First-principles data

Crystal, System, Method, Remark, "log10 of the net rate per site in s⁻¹ at 150 °C, ignoring competing reactions", "log10 of the net rate per site in s⁻¹ at 250 °C, ignoring competing reactions", "log10 of the net rate per site in s⁻¹ at 350 °C, ignoring competing reactions"
amorphous HfO2 with 6.7 OH per nm², "reaction O-[C4H12NSi]* + Hf(OiPr)4 → O-Hf(OiPr)3* + [C4H12NSi]OiPr (Hf(OiPr)4 = tetraisopropoxohafnium) at a full inhibitor layer of bis(dimethylamino)dimethylsilane (bound by SiMe2(NMe2)2 + H* → SiC4H12N* + C2H7N; 1.7 per nm²), 1.19 nm² cell, gas at 10 Pa", transition-state theory on HSE06-D3(BJ)//r²SCAN+rVV10, not checked against measurements; crowded by its periodic images; one patch of a glass that a learned potential made; with estimated vibrations, -17.9, -15.4, -13.7